DFT results

When Si2Te3S (space group Cm, no. 8) is calculated with LDA (remark: doubtful: the cell and its end members may not have kept one structure), the mixing enthalpy with respect to Ibam SiS2 and Ibam SiTe2 is 25.16 meV atom⁻¹.